With derived from our DFT code (r2SCAN) and from Eliashberg theory (on PBEsol's linear response), we obtain for W2MoTc (Fm-3m) a thermodynamic critical field Hc at 0 K of 136 mT.
With derived from our DFT code (r2SCAN) and from Eliashberg theory (on PBEsol's linear response), we obtain for tetragonal Sn2PbLi (P4/mmm) a thermodynamic critical field Hc at 0 K of 25 mT.
With derived from our DFT code (r2SCAN) and from Eliashberg theory (on PBEsol's linear response), we obtain for orthorhombic InCa2N (Cmcm) a thermodynamic critical field Hc at 0 K of 14 mT.
With derived from ABINIT (r2SCAN) and from Eliashberg theory (on PBEsol's linear response), we obtain for orthorhombic InHgNb3Ti3 (Pmm2) a thermodynamic critical field Hc at 0 K of 22 mT.
Calculations on hexagonal AlPtZr (P-62m) with derived from our DFT code (r2SCAN) and from Eliashberg theory (on PBEsol's linear response) yield a thermodynamic critical field Hc at 0 K of 27 mT.
With derived from our DFT code (r2SCAN) and from Eliashberg theory (on PBEsol's linear response), we obtain for hexagonal SnAuLi (P63/mmc) a thermodynamic critical field Hc at 0 K of 8 mT.
Calculations on α-MoB with derived from our DFT code (r2SCAN) and from Eliashberg theory (on PBEsol's linear response) yield a thermodynamic critical field Hc at 0 K of 5 mT.